| crystal | space group | system | functional | remark | result |
|---|---|---|---|---|---|
| Co2 La1 Zr1 | #123 | - | HSE06 | - | bulk modulus 109 GPa |
| Ba2CaLaSb2 | P-4m2 | on the lattice of Ba2CaScSb2 | HISS | without LO-TO splitting | top optical phonon 182 cm-1 |
| Al1 Ir1 W6 | #200 | - | PET-OMat-S (machine-learned potential) | - | longitudinal speed of sound in a polycrystal 5.103 km/s; transverse speed of sound in a polycrystal 2.809 km/s; elastic Debye temperature 371.8 K |
| Au2 Ni1 Pd1 Sb8 | #139 | - | MACE-MPA-0 (machine-learned potential) | - | volume 25.3 Å³/atom |
| HfVSi2C4 | P3m1 | - | HSE06 | - | lowest optical phonon at the zone centre (negative if imaginary) 71.67 cm⁻¹ |
| TiCuB | Cmcm | -1.5% biaxial strain in the (001) plane | HSE06 | - | density of states within about 0.2 eV of the Fermi level 0.266 states/eV per atom; energy relative to the unstrained cell 6.020 meV/atom; mean in-plane stress, positive in tension -5.977 GPa |
| TiNb2Mn3 | P4/mmm | -0.5% uniaxial strain along [100] | SevenNet-l3i5 (machine-learned potential) | without LO-TO splitting | top optical phonon 295 cm-1 |
| KNa2POS3 | Cm | - | SOGGA | doubtful: it includes the strain energy of another functional's geometry | energy of formation -1.23 eV/atom |
| Lu2 O4 S3 Sc2 | #38 | - | r2SCAN | - | mean electron mass 0.36 m_e |
| ordered Cs1.5Li1.5As | #166 | - | r2SCAN | - | lowest optical phonon at the zone centre (negative if imaginary) 33.50 cm⁻¹ |
| L21 MnCo2Al | - | +1.6% biaxial strain in (001), no Poisson relaxation | r2SCAN | - | density of states within about 0.2 eV of the Fermi level 0.655 states/eV per atom; mean Fermi velocity 1.885 10⁵ m/s; spin polarisation near the Fermi level 13.88 %; largest spin moment on one atom 2.992 μB; energy relative to the unstrained cell 7.586 meV/atom; mean in-plane stress, positive in tension 6.309 GPa |
| Cu1 Ga1 V2 | #123 | - | AM05 | - | density of states within about 0.2 eV of the Fermi level 0.870 states/eV per atom; mean Fermi velocity 3.181 10⁵ m/s |